At the a tunnelling model on r²SCAN (VASP, relaxed) level, the sulfur impurity occupying silicon site 6 in plane 4, surrounded by 4 Si, at an amorphous Ti<sub>0.50</sub>Si<sub>0.50</sub> contact on silicon (wide sample 8) shows a log10(contact resistivity in ohm-cm²) of -9.40.

According to a tunnelling model on r²SCAN (our DFT code, unrelaxed), Ga_Si at the a-Co<sub>0.50</sub>Si<sub>0.50</sub>/Si contact (plane 3, site 3, 4 Si neighbours, sample 2) has a log10(contact resistivity in ohm-cm²) of -9.37.

According to PET-MAD (a learned potential), chemisorbed O on 1 ML of Pt on Rh-covered Ir(111) has an O adsorption energy at 1/4 ML coverage of -1.58 eV, an E<sub>ads</sub>(O) from 1/4 to 1/2 ML of -0.974 eV, an incremental adsorption energy of O from 1/2 to 1 ML coverage of 0.28 eV and a perpendicular O vibrational frequency at 1/4 ML of 441 cm⁻¹.

According to PET-MAD (a learned potential), chemisorbed O on 1 ML of Mg on Pt-covered Mo(110) has an O adsorption energy at 1/4 ML coverage of -6.11 eV, an E<sub>ads</sub>(O) from 1/4 to 1/2 ML of -5.63 eV, an incremental adsorption energy of O from 1/2 to 1 ML coverage of -2.73 eV and a perpendicular O vibrational frequency at 1/4 ML of 339 cm⁻¹.

At the a tunnelling model on r²SCAN (our DFT code, unrelaxed) level, B for Si in plane 3 (site 1, with 4 Si as neighbours) at a contact of amorphous Ti0.50Si0.50 on Si, sample 19 shows a log10(contact resistivity in ohm-cm²) of -9.29.

At the r²SCAN (VASP, relaxed) level, Se for Si in plane 1 (site 3, with 2 Ti and 4 Si as neighbours) at a contact of amorphous Ti0.33Si0.67 on Si, sample 2 shows an E<sub>seg</sub> (bulk → site) of -1.74 eV, a change in electron Schottky barrier height of 0.0627 eV and an added volume ΔV from the dopant of -9.99 Å^3.

At the HSE06 level, phosphorus moving along Si³⁺–O–Si³⁺ bridge no. 21 (bond angle 139°) at the interface between SiO<sub>2</sub> and (110)-oriented silicon (model E) shows a formation energy referenced to the atom in crystalline Si of 4.19 eV and a net energy change on hopping of 0.867 eV.

At the B3LYP-D4 (Psi4) level, H2(H3SiO)Si-OSiH3 shows a BDE(Si–O) of 5.604 eV and a ΔE for the reaction with a CF radical of -1.616 eV.